| Formula | Space group | System | Theory | Remark | Result |
|---|---|---|---|---|---|
| B3Si | Imma | - | HSE | doubtful: it includes the strain energy of another functional's geometry | formation energy -0.04 eV/atom |
| Ca2TeF2 | I4/mmm | La substituting for Ca, 1 in 10 | r²SCAN | - | lattice constant a 3.988 Å; lattice constant c 12.50 Å; mean distance from the doped site to its 4 nearest neighbours 2.537 Å; change in volume per atom 1.935 % |
| Ag<sub>2</sub>Au<sub>4</sub>CdSn<sub>2</sub> | Cm | - | PET-OMat-S (machine-learned potential) | - | shear modulus (Hill average) 11.82 GPa; Young's modulus (Hill average) 33.60 GPa; highest zone-centre vibration of the computed cell 149.9 cm⁻¹; Poisson's ratio (Hill average) 0.421; longitudinal speed of sound in a polycrystal 2.661 km/s; transverse speed of sound in a polycrystal 0.985 km/s |
| S<sub>2</sub>Se<sub>6</sub>Sn<sub>3</sub>Ta | P3m1 | neutral Se-on-Sn antisite (site 3 of 3), 48-atom cell | r2SCAN+D3(BJ) | - | mean outward shift of the defect site's first shell of neighbours -0.011 Å; largest shift of a host atom 0.050 Å |
| MnFeAl2 | I-4m2 | (100) surface, 5.4 Å film | HSE | - | magnetic moment 1.58 μB/atom |
| Al<sub>4</sub>As<sub>2</sub>NP | I-42m | - | GFN1-xTB (tight binding) | - | bulk modulus 73 GPa |
| CCrNTi(110) surface | P4mm | 10.4 Å film | GGA-PBEsol | doubtful | density of states within about 0.2 eV of the Fermi level 0.482 states/eV per atom; spin polarisation near the Fermi level -3.39 %; largest spin moment on one atom 1.980 μB |
| ordered Hf<sub>0.5</sub>Zr<sub>0.5</sub>Cr<sub>2</sub> | F-43m | neutral Hf monovacancy, 24-atom cell | GGA-PBEsol | - | density of states within about 0.4 eV of the Fermi level 1.123 states/eV per atom |
| Mo<sub>2</sub>S<sub>4</sub>Te<sub>2</sub>W | Cm | 2D slab, 2 layers | HSE06+D3 | - | mean distance to the nearest neighbour 2.449 Å; height between the outermost atoms 10.66 Å; mean spacing of the layers 6.727 Å |
| Ag<sub>2</sub>S<sub>4</sub>SnZn | Pmc2<sub>1</sub> | - | GGA-PBEsol | - | volume 22.3 Å³/atom |
| ordered Hf<sub>0.5</sub>Zr<sub>0.5</sub>SnS<sub>4</sub> | I-4m2 | neutral Hf-on-Sn antisite (site 1 of 2), 24-atom cell, from the pure elements | HSE | - | formation energy -2.76 eV |
| Mg<sub>2</sub>TiZr<sub>2</sub> | I4/mmm | neutral Zr self-interstitial, 65-atom cell, from the pure elements | HSE | doubtful: it includes the strain energy of another functional's geometry | formation energy 3.10 eV |
| Ga<sub>2</sub>Mg(0001) surface | P6<sub>3</sub>/mmc | 6.8 Å film | HSE | doubtful: the cells may differ in a second way, such as a distortion that only some of them made, so their differences needn't come from the stated change | density of states within about 0.2 eV of the Fermi level 0.324 states/eV per atom |
| SrMgPtGa2 | Imm2 | (100) surface, 4.4 Å film | HSE | - | calculated band gap 0.00 eV |
| BiInNa<sub>2</sub>Se<sub>4</sub> | P2/m | neutral Na-on-In antisite, 32-atom cell, from the pure elements | SevenNet-0 (machine-learned potential) | - | formation energy -0.17 eV |
| Co<sub>2</sub>Fe<sub>3</sub>Ni<sub>6</sub>Pt | Pmm2 | neutral Fe-on-Pt antisite, 48-atom cell | BEEF-vdW | - | density of states within about 0.4 eV of the Fermi level 0.803 states/eV per atom; spin polarisation near the Fermi level -57.82 %; net spin moment of the cell 65.74 μB; largest spin moment on one atom 2.873 μB |